crystal	symmetry	functional	net magnetization [μ_B/atom]
Fe7Al	Im-3m	DFT-PBE	2.00
Co5O8	Imm2	r2SCAN+U	0.00
LiTaWO6	P-421m	hybrid DFT (HSE06)	0.00
Cu4SnS5	I-4	DFT (r2SCAN)	0.00
Na2MnOF4	Immm	r2SCAN+U	0.00
t-LaNbO4	-	DFT-PBE	0.00
CsGaBr3	Fm-3m	rev-vdW-DF2	0.00
Hf4Ta2O13	Ima2	hybrid DFT (HSE06)	0.00